## Zn₃S₂Se in I4̄m2
HSE06 results
calculated electronic band gap: 2.95 eV